Calculated properties

r²SCAN+rVV10 predicts that the reaction AlCl3(g) → AlCl2* + Cl* (dissociative adsorption; AlCl2 goes to the N atom and Cl to the Al atom) at two top atoms that face each other across a trough (bare Al and bare N) on clean AlN(10-10) surface (1.23 nm² supercell) has a length of the new Al-N bond in the product of 1.93 Å and a length of the new Cl-Al bond in the product of 2.41 Å.
DFT (r2SCAN) gives a Ga atom (bonded to 4 O; 3.95 Å from the defect) at interstitial H (charge +1; as a hydroxyl; nearest metals Ga at 2.4 Å, In at 2.6 Å, In at 2.7 Å, In at 3.4 Å and In at 3.6 Å) in non-crystalline In-Ga oxide of metal composition In:Ga = 3:1 (remark: not checked against measurements; a learned potential made the glass; without the cell's charged background, about 0.2 eV higher per unit of positive charge; with the core hole its sign may differ) an initial-state Ga 1s binding-energy shift (relative to its element's mean in the defect-free film) of 0.30 eV and an initial-state Ga 1s binding-energy shift (relative to the same atom without the defect) of 0.10 eV.